First-principles data

Calculations on Ge substituting for As (8-fold site) in Ca6As3O2 in Fmmm (1 in 9) with DFT (PBEsol) yield a DOS within ~0.4 eV of EF of 0.461 states/eV per atom.

With HSE06 hybrid DFT, we obtain for the neutral C vacancy in GaTi3C in Cmmm, No. 65 (supercell of 30 atoms) a DOS within ~0.4 eV of EF of 0.530 states/eV per atom.

Calculations on In5AlMn2Ba2 in I4/mmm, No. 139 with PBEsol+SOC (remark: not the ground state) yield a DOS within ~0.4 eV of EF of 0.575 states/eV per atom, a largest single-site spin moment (m_max) of 1.894 Bohr magnetons and a maximum absolute m_orb over all atomic sites of 0.021 Bohr magnetons.

With r2SCAN meta-GGA, we obtain for Sb at the Co position in C15 Co2Nb (6.25% Sb doping) a DOS within ~0.4 eV of EF of 1.347 states/eV per atom.

Calculations on a neutral Pt vacancy (site 2 of 4) in Pt2Se3Te in P3m1 (36-atom cell) with r2SCAN meta-GGA yield a DOS within ~0.4 eV of EF of 0.306 states/eV per atom.

With DFT (PBEsol), we obtain for the neutral Nb vacancy (site 2 of 2) in Co9WNb2 in R3m, No. 160 (supercell of 36 atoms) a DOS within ~0.4 eV of EF of 1.107 states/eV per atom, a spin polarization ratio near the Fermi energy of -35.14 %, a M_tot per cell of 17.37 Bohr magnetons and a largest single-site spin moment (m_max) of 1.100 Bohr magnetons.

Calculations on a neutral Pd interstitial in CuPd3Y4 in Pmm2, No. 25 (supercell of 32 atoms) with OFR2 yield a DOS within ~0.4 eV of EF of 0.669 states/eV per atom.

With r2SCAN meta-GGA, we obtain for Fe4CoPd2Ni in P4/mmm a DOS within ~0.4 eV of EF of 0.696 states/eV per atom, a spin polarization ratio near the Fermi energy of -62.48 % and a largest single-site spin moment (m_max) of 2.983 Bohr magnetons.